Computed values

When Rb2CAs2 in C2/m, #12 is calculated with DFT-r2SCAN, the volume is 35.4 Å³ per atom.